Calculated properties

## Pd(111)/C(001) (diamond structure) interface
r²SCAN+rVV10 results
remark: this method failed its lab check
interface separation energy: 3.90 J/m2
metal–substrate work of adhesion W_a (not exceeding 2σ_metal): 3.78 J/m2
Young contact angle θ_Y: 0 degrees
measured: Pd on C (graphite): work of adhesion = 2.5 J/m² (1833 K, liquid metal, contact angle)

## Na0.5K0.5TaO3/LaIn0.5Al0.5O3 on a (001) SrTiO3 substrate
a dielectric-dependent hybrid + spin-orbit coupling results
remark: this method failed a lab check: barrier for electrons
conduction-band offset (LaIn0.5Al0.5O3 minus Na0.5K0.5TaO3): 2.443 eV

## δ-Ni2Si(001)/orthorhombic Ag3Sn(001) junction
r²SCAN+rVV10 results
work of separation per unit area: 2.53 J/m2
shortest interatomic distance across the interface: 2.57 angstrom
contact potential difference: 0.31 eV

## cubic ScN(100)/tetragonal CuAlS2(101) stack
r²SCAN+rVV10 with HSE06 band edges results
valence-band offset (ScN minus CuAlS2): 0.85 eV
conduction-band offset (ScN minus CuAlS2): -1.36 eV